orthorhombic Nb2CN [Imm2], (100) slab, 9.0 Å slab
functional: GGA-PBEsol
DOS within ~0.2 eV of EF: 0.592 states/eV per atom

orthorhombic Ga2AlSb3 [C222_1], (110) slab, 5.8 Å slab
functional: GGA-PBEsol
calculated lowest direct bandgap: 0.617 eV

B1 BaSe, (001) slab, 16.4 Å slab
functional: HSE06+D3(BJ)
calculated lowest direct bandgap: 2.661 eV
measured: bulk BaSe (NaCl type, Fm-3m): smallest direct gap 3.66 eV (single crystal, 2 K, direct gap at X point)

orthorhombic ZrTiO4 [Pmn2_1], (100) slab, 3.9 Å slab
functional: GGA-PBEsol
surface energy σ: 0.4 J/m²

rock salt HfN, (001) slab, 4.5 Å slab
functional: GGA-PBE
electron work function: 2.6 eV
measured: HfN (Fm-3m): work function 3.7 eV

GeSiO4 [P21/c], (001) surface, 4.7 Å film
functional: GGA-PBEsol
mean distance to the closest neighbouring atom: 1.656 angstrom
slab thickness between the outermost nuclei: 4.022 angstrom
minimum interatomic distance: 1.616 angstrom

tetragonal ZrTiN2 [P4/mmm], neutral missing titanium atom, 32-atom simulation cell, with respect to the elemental phases
functional: GGA-PBE
remark: doubtful: it includes the strain energy of another functional's geometry
energy of formation: 2.6 eV

Ga3Al2NP4 [R3m]
functional: HSE03
calculated gap between the highest occupied and lowest unoccupied levels: 0.185 eV

zinc blende SiGe [F-43m], (110) slab, 5.9 Å layer with hydrogen surface passivation
functional: GGA-PBE
distance between the slab's top and bottom atomic planes, not counting H: 3.902 angstrom
d_min (non-H atoms only): 2.410 angstrom

monoclinic Ge2STe [Cm], substitutional boron impurity at the germanium site (site 1 of 2), substituted fraction x = 1/18
functional: GGA-PBEsol
lattice parameter a: 7.247 angstrom
b lattice parameter: 3.956 angstrom
unit-cell parameter c: 6.697 angstrom
⟨d⟩ from the doped site to its 6 NNs: 2.603 angstrom
relative change in mean atomic volume: 0.410 %

tetragonal Ti3CN2 [I4/mmm], (001) slab, 19.1 Å slab
functional: GGA-PBEsol
surface energy σ: 1.3 J/m²

trigonal BAlN2 [P3m1], (11-20) slab, 8.6 Å slab
functional: PBE+D3(BJ)
electron affinity (EA): 2.4 eV